Computed values

## RhPt₃ (space group R3̄m)
HSE12s results
electronic density of states near the Fermi level (within about 0.2 eV): 1.123 states/eV per atom
⟨vF⟩: 4.375 10⁵ m/s